Simulation summary

compound & space group & case & functional & result \\
\hline
SrAg2GaSi & I4mm & - & r²SCAN & volume 21.0 A^3/atom \\
rhombohedral ScHf$_{2}$Rh$_{4}$Zn & R$\bar{3}$m & Hg$_\text{Zn}$, 1 in 4 & optPBE-vdW & substitution energy 1.03 eV \\